## TaFe2As3 in C2/m
r2SCAN+rVV10 results
crystallographic density Dx: 9.16 g/cc
ΔE vs. competing phases: 142 meV/atom
cohesive energy: 4.75 eV atom⁻¹
density of states at the Fermi level: 0.47 per eV per atom

## Ni8Mn7TaSb8 in F-43m, cubic
r²SCAN results
crystallographic density Dx: 8.06 g/cc
ΔE vs. competing phases: -7 meV/atom
cohesive energy: 4.05 eV atom⁻¹
density of states at the Fermi level: 0.17 per eV per atom